| Crystal | Symmetry | Case | Functional | Result |
|---|---|---|---|---|
| Al3CuNi3 | R3m, no. 160 | - | r2SCAN | electronic density of states near the Fermi level (within about 0.2 eV) 0.861 states/eV per atom |
| In6Ni3Pd | P3m1, no. 156 | - | HSE06 | electronic density of states near the Fermi level (within about 0.2 eV) 0.264 states/eV per atom |
| WRh2Co | - | (100) film, about 8 Å thick ({0001} on the underlying hexagonal axes) | GAM | electronic density of states near the Fermi level (within about 0.2 eV) 0.838 states/eV per atom; spin polarization near EF -45.27 %; maximum atom-resolved spin moment 1.447 μ_B |
| Rh2AgZn3 | P4/mmm | - | HSE06 | electronic density of states near the Fermi level (within about 0.2 eV) 0.185 states/eV per atom |